First-principles data

Q: What does harmonic transition-state theory on rev-vdW-DF2 give for the decomposition of an adsorbed EtCp ligand to adsorbed cyclo[C(CHCH3)CHCHCHCH] and adsorbed H on Mo(110) (remark: this method missed its lab check on barriers)?
A: The log10(kf/s⁻¹) at 200 °C is 12.7, the log10(kf/s⁻¹) at 300 °C is 12.7, the log10(kf/s⁻¹) at 400 °C is 12.7 and the log10 of the reverse rate constant in s⁻¹ at 300 °C, per site at unit coverages is 6.2.

Q: What does harmonic transition-state theory on optB88-vdW//rev-vdW-DF2 give for the surface reaction hfac(ads) + CH3CH2OH(ads) → Hhfac(ads) + CH3CH2O(ads) on Ru(0001) (Hhfac: hexafluoroacetylacetone (enol), hfac: hexafluoroacetylacetonate) (remark: the same calculation in rev-vdW-DF2 missed its lab check on barriers; a lower minimum lies just before the saddle; no saddle was found on the path)?
A: The log10 k_fwd (s⁻¹ per site, unit coverages) at 200 °C is 11.8, the log10 k_fwd (s⁻¹ per site, unit coverages) at 300 °C is 11.9 and the log10 k_fwd (s⁻¹ per site, unit coverages) at 400 °C is 12.0.

Task: estimate the harmonic transition-state theory on r2SCAN+rVV10//rev-vdW-DF2 result for conversion of the ring species cyclo[C(CH2CH3)(O)CHCHCHCH]* to cyclo[C(CH2CH3)(O)CHCCHCH]* with release of H* onto Rh(211) (remark: the same calculation in rev-vdW-DF2 missed its lab check on barriers; the slab's lower magnetic state isn't used).
Answer: log10(kf/s⁻¹) at 200 °C 6.7, log10(kf/s⁻¹) at 300 °C 7.8, log10(kf/s⁻¹) at 400 °C 8.6 and log10 of the reverse rate constant in s⁻¹ at 300 °C, per site at unit coverages 6.8

Task: estimate the harmonic transition-state theory on optB88-vdW//rev-vdW-DF2 result for the reaction Ir(acac)(CO)2* → Ir(acac)(CO)* + CO* on Ir(211) (acac: acetylacetonate) (remark: the same calculation in rev-vdW-DF2 missed its lab check on barriers).
Answer: log10(kf/s⁻¹) at 200 °C 12.7, log10(kf/s⁻¹) at 300 °C 12.7, log10(kf/s⁻¹) at 400 °C 12.7, log10 of the reverse rate constant in s⁻¹ at 300 °C, per site at unit coverages 8.0 and log10 of the reactive sticking coefficient at 300 °C 0.0